Simulation summary

rev-vdW-DF2//r2SCAN+rVV10 gives the reaction Al(CO)* + CO(g) → Al(CO)2* at a top Al atom (originally bonded to 5 F) on α-AlF3(11-20) (1.39 nm² cell) (remark: not checked against measurements; a state may be metastable) a ligand-uptake reaction energy of 0.11 eV.

rev-vdW-DF2//r2SCAN+rVV10 gives the reaction Hf(OiPr)* + F* + iPrOH(g) → Hf(OiPr)2* + HF(g) at a top Hf atom (originally bonded to 6 F; already out on the surface, 6.3 Å from its lattice site) on fluorinated m-HfO2(-111) with 18.3 F/nm² (rebuilt surface, 1.31 nm² simulation cell) (remark: not checked against measurements; a state may be metastable; includes a rearrangement of the surface; the surface has many rebuilt forms, and lower ones may exist; the surface is metastable, as it has a lower form) a ligand-uptake reaction energy of -0.18 eV.